r2SCAN+D4 gives trigonal Ge2Sb4Se3 (P-3m1) (remark: without spin-orbit coupling) a computed E_gap of 0.00 eV.
DFT-r2SCAN gives monoclinic Ga5C4 (gallium carbide) (P2/m) a ρ_calc of 4.74 g cm⁻³, an E_compound − E_competing phases of 79 meV/atom, an E_coh of 4.88 eV atom⁻¹ and a D(EF) of 0.16 per eV per atom.
r2SCAN+rVV10 gives hexagonal BaCl2 a net spin moment of 0.00 μB/atom.
r2SCAN+rVV10 predicts that monoclinic Fe2HfSe4 (iron hafnium selenide) (C2/m) has a ρ_calc of 7.21 g cm⁻³, an E_compound − E_competing phases of 272 meV/atom, an E_coh of 4.51 eV atom⁻¹ and a D(EF) of 0.30 per eV per atom.
r2SCAN+U predicts that tetragonal CuO (copper oxide) (P4/mbm) has a ρ_calc of 6.48 g cm⁻³ and an E_compound − E_competing phases of 58 meV/atom. When CuO (C2/c) is measured, the density is 6.4 g/cm³ (293 to 298 K).
r2SCAN+U predicts that monoclinic TiV2O6 (titanium vanadium oxide) (C2/m) has a computed smallest direct band-gap energy Eg,dir of 1.37 eV.
r2SCAN+U predicts that rhombohedral CoTcO3 (cobalt technetium oxide) (R-3) has a site magnetic moment (max.) of 2.52 μB, a magnetization of 0.00 T and an energy of the lowest non-ferromagnetic order relative to the ferromagnetic state of -135 meV per magnetic atom.
r2SCAN+U gives tetragonal Nb2VO6 (niobium vanadium oxide) (P42/mnm) a net spin moment of 0.00 μB/atom.
DFT-r2SCAN gives tetragonal Zr-Rh-Pt compound ZrRh2Pt (P4/mmm) a net spin moment of 0.00 μB/atom.
DFT-r2SCAN gives the (011) surface of ZrMoN2 (Pnma) an E_vac − EF of 2.68 eV.
r2SCAN with spin-orbit coupling, self-consistent predicts that tetragonal Mn-Ir compound Mn5Ir3 (P-4m2) has a K (self-consistent r2SCAN+SOC) of 3.11 MJ/m³ and an E_MCA per magnetic atom (self-consistent r2SCAN+SOC) of 0.428 meV.
r2SCAN+rVV10 gives AuCrGeTe5 (Pm) a volume of 27.7 Å³ per atom.
DFT-r2SCAN predicts that PdN2O2F4 (Cmce) has a heat of formation of -0.73 eV atom⁻¹.
DFT-r2SCAN gives L10 CoNi a computed E_gap of 0.00 eV.
DFT-r2SCAN gives rhombohedral Y2Fe2C (yttrium iron carbide) (R-3m) a volume of 17.6 Å³ per atom.
r2SCANh predicts that tetragonal Fe4Mo3O14 (iron molybdenum oxide) (I-42m) has a heat of formation of -1.89 eV atom⁻¹.
DFT-r2SCAN predicts that tetragonal Nb-W-Co compound NbWCo2 (P4/nmm) has a site magnetic moment (max.) of 1.84 μB, a magnetization of 0.05 T, an absolute value of the spin polarization at EF of 22 % and an energy of the lowest non-ferromagnetic order relative to the ferromagnetic state of -26 meV per magnetic atom.
r2SCAN+rVV10 predicts that monoclinic Ga2TaTe5 (gallium tantalum telluride) (P21/m) has a volume of 32.7 Å³ per atom.
DFT-r2SCAN predicts that tetragonal GeIr2O6 (P4222) (without spin polarization) has a computed E_gap of 0.00 eV.
r2SCAN+rVV10 predicts that monoclinic Rb3UTe4 (rubidium uranium telluride) (P2/c) has a ρ_calc of 4.95 g cm⁻³, an E_compound − E_competing phases of 31 meV/atom and an E_coh of 3.45 eV atom⁻¹.
r2SCAN+rVV10 gives AuRhGe2S6 (Pc) a heat of formation of -0.39 eV atom⁻¹.
r2SCAN+U predicts that ZnMn3O4 (Pmm2) has a heat of formation of -1.89 eV atom⁻¹.
r2SCAN+rVV10 gives rhombohedral AlRhS3 (aluminum rhodium sulfide) (R-3) a net spin moment of 0.00 μB/atom.
DFT-HSE06 predicts that tetragonal Fr2HgO2 (francium mercury oxide) (P42/mnm) has a computed E_gap of 2.91 eV.
DFT-r2SCAN gives Zn3GaN3 (P63/mmc) a computed E_gap of 0.00 eV.
r2SCAN+U predicts that monoclinic Lu2NiO4 (lutetium nickel oxide) (P21/c) has a heat of formation of -3.06 eV atom⁻¹.
r2SCAN+rVV10 predicts that tetragonal ordered In0.6Ga0.4Sb (I-4m2) has a heat of formation of -0.19 eV atom⁻¹.
DFT-r2SCAN gives tetragonal LaYH4 (lanthanum yttrium hydride) (P4/nmm) (remark: the crystal is unstable) a reaction energy for H2 evolution of 2.12 eV per molecule.
r2SCAN+U+rVV10 predicts that TiTaF7 (I4mm) has a ρ_calc of 4.88 g cm⁻³ and an E_compound − E_competing phases of 133 meV/atom.
r2SCAN+rVV10 predicts that triclinic GeB2Se5 (P-1) has a heat of formation of -0.21 eV atom⁻¹.
DFT-r2SCAN gives rhombohedral Sr3InRuO6 (strontium indium ruthenium oxide) (R-3c) a modulus of rigidity of 57 GPa and a Young's modulus of 147 GPa.
DFT-r2SCAN gives La6O8(O2) (C2/m) a computed E_gap of 4.14 eV.